Computed values

Calculations on Ti₂ZrMoS₈ (C2/m) with r2SCAN+rVV10 yield a formation energy per atom of -1.42 eV per atom. With r2SCAN+D3(BJ), we obtain for Eu₃Bi₂S₄F₄ (I4/mmm) a formation energy per atom of -2.58 eV per atom.